Compound	Space group	System	Method	Result
KSc6Zr2N9 (potassium scandium zirconium nitride)	P-3m1, trigonal	-	DFT-r2SCAN	calculated density 4.63 g/cm^3; signed distance to the hull of all other phases (positive above) 5 meV per atom; cohesive energy 6.37 eV per atom
WSi2O7	P4212	-	DFT-r2SCAN	volume 15.0 Å^3/atom
Cs2NaGdHF5	P3m1, trigonal	-	r2SCAN+U, at the ground state's structure	estimated EC − E_5d(Ce³⁺) 1.14 eV
Cs2Au intermetallic	P6_3/mmc, hexagonal	(0001) slab	r2SCAN+rVV10	surface energy per unit area 0.13 J/m²
VSb2	I4/mcm	-	DFT-r2SCAN	max. atomic moment 2.15 μB; Js 0.00 T; absolute spin polarisation at the Fermi level 0.00 %; energy of the lowest non-ferromagnetic order relative to the ferromagnetic state -73 meV per magnetic atom
AgAu3Sc4O8 (silver gold scandium oxide)	R-3m, rhombohedral	-	the study of doping limits (r2SCAN, against HSE06's band edges)	n-type Fermi-level limit below EC 1.89 eV; lowest Fermi level attainable by p-type doping, referenced to the VBM -1.31 eV
Ba6MgPd2W3O18	I4/mmm	-	DFT-r2SCAN	bulk modulus B 128 GPa
BaZnS2 (barium zinc sulfide)	C2/c, monoclinic	-	r2SCAN+rVV10	bulk modulus B 47 GPa